Within GGA-PBEsol, the (001) facet of orthorhombic GePt4Y (space group #51) (13.7 Å film) is found to have an electronic density of states near the Fermi level (within about 0.2 eV) of 0.403 states/eV per atom. A film, in (110) orientation, of NiSc (about 9 Å thick, with Pd for the outermost Ni) was studied in vdW-DF-C09, where its electronic density of states near the Fermi level (within about 0.2 eV) equals 0.664 states/eV per atom. A film, in (100) orientation, of AgCu7 (about 7 Å thick) was studied in HSE, where its electronic density of states near the Fermi level (within about 0.2 eV) equals 0.232 states/eV per atom. The (110) facet of tetragonal Hf2PtV (space group #123) (6.9 Å film) was studied in vdW-DF2, where its electronic density of states near the Fermi level (within about 0.2 eV) equals 1.292 states/eV per atom, its electron spin polarization in an energy window around EF equals -16.29 % and its maximum site-projected spin moment equals 1.756 μ_B. A film, in (001) orientation, of AuSiY (about 12 Å thick (on the ordered crystal's own axes)) was studied in r²SCAN, where its electronic density of states near the Fermi level (within about 0.2 eV) equals 0.538 states/eV per atom. orthorhombic silver aluminum telluride (space group #31) was studied in GGA-PBEsol, where its electronic density of states near the Fermi level (within about 0.2 eV) equals 0.030 states/eV per atom. Within r²SCAN, a film, in (100) orientation, of CrMoW (about 9 Å thick (on the ordered crystal's own axes)) is found to have an electronic density of states near the Fermi level (within about 0.2 eV) of 0.856 states/eV per atom. Within rMS-RPBEl, the (10-10) facet of hexagonal Ag5Se (space group #189) (17.5 Å film) is found to have an electronic density of states near the Fermi level (within about 0.2 eV) of 0.262 states/eV per atom. A film, in (100) orientation, of Ag8Ge (about 9 Å thick, with Au for the outermost Ag) was studied in r²SCAN (remark: doubtful), where its electronic density of states near the Fermi level (within about 0.2 eV) equals 0.233 states/eV per atom. Within r²SCAN, La2Ag2O5 (space group C2/m) is found to have an electronic density of states near the Fermi level (within about 0.2 eV) of 0.265 states/eV per atom. Within HSEsol, the (101) facet of tetragonal Hf2Ir3Mg (space group #123) (9.0 Å film) is found to have an electronic density of states near the Fermi level (within about 0.2 eV) of 0.292 states/eV per atom. tetragonal InTa4 (space group #87) was studied in r2SCAN-L, where its electronic density of states near the Fermi level (within about 0.2 eV) equals 0.645 states/eV per atom.